At the HSE06 level, the Zn-Zn pair (Zn_Ga–Zn_Ga) in ZnGaInO₄ (space group P2/m) (Ga and Zn ordered in rows, charge 0, spin 1, about C2h symmetry, nucleus: O with 3 Zn at 2.01 to 2.04 Å, with the most spin, mean of 2 alike) shows a net p spin on the atom (in its PAW sphere) of 0.670 electrons.

According to HISS, the Si self-interstitial in low quartz (SiO₂) (M_tot = 0 μ_B at q = +2, M_tot = 1 μ_B at q = +1, metastable state at q = +1) (remark: one vibration describes it poorly; such values missed their lab check) has a Huang Rhys factor (charge +2, from the geometry of charge +1) of 54, an effective phonon energy (charge +2, along the +2/+1 configuration coordinate) of 21 meV, a Huang Rhys factor (charge +1, from the geometry of charge +2) of 100, an effective phonon energy (charge +1, along the +2/+1 configuration coordinate) of 17 meV, an emission width at 0 K (electron capture at charge +2) of 0.55 eV and an emission width at 0 K (hole capture at charge +1) of 0.50 eV.